DFT results

Formula & Case & Theory & Remark & Result \\
\hline
V_N near the interfaces of Si$_3$N$_4$ on polar-terminated Al$_{0.25}$Ga$_{0.75}$N & depth 4.0 Å in a-Si$_3$N$_4$ from interface 2 with the N face (000$\bar{1}$) of Al$_{0.25}$Ga$_{0.75}$N, site with 3 Si neighbours & hybrid DFT (HSE06) & one site in one model; a metastable level; this method missed its lab check & energy of the +2/+1 transition level relative to the valence-band edge of Al$_{0.25}$Ga$_{0.75}$N 1.46 eV; thermodynamic transition level (+2/+1), energy below the conduction band edge of Al$_{0.25}$Ga$_{0.75}$N 2.27 eV; (+2/+1) charge transition level above the a-Si$_3$N$_4$ VBM 0.81 eV; E$_c$ − E(+2/+1), amorphous Si$_3$N$_4$ 3.64 eV \\
near-interface O vacancy in Al$_2$O$_3$/Al$_{0.25}$Ga$_{0.75}$N(0001) & depth 3.6 Å in a-Al$_2$O$_3$ from interface 1 with the Ga face (0001) of Al$_{0.25}$Ga$_{0.75}$N, site with 3 Al neighbours & HISS & one site in one model; a metastable level in HSE06; includes a wider rearrangement of the stack; not converged with the cell's size; a lower structure may be missing; the same calculation in HSE06 missed its lab check & energy of the +2/+1 transition level relative to the valence-band edge of Al$_{0.25}$Ga$_{0.75}$N 3.68 eV \\